crystal & space group & case & theory & result \\
\hline
tetragonal MnAg$_3$Se$_4$ & I$\bar{4}$2m & FM & LDA & magnetic moment 0.3 Bohr magnetons per atom \\
orthorhombic MnPt$_2$Ni$_3$ & Pmmm & at 12 GPa & PBEsol & spin polarisation near the Fermi level 14.76 %; maximum atom-resolved spin moment 2.757 Bohr magnetons \\
hexagonal Zr$_4$AlSiC$_2$ & P$\bar{6}$m2 & - & WC & V/N 16 A^3/atom \\
monoclinic C$_6$H$_6$Se$_4$ & P2$_1$ & at 1.5 GPa & rVV10 & calculated minimum vertical band gap 0.614 eV \\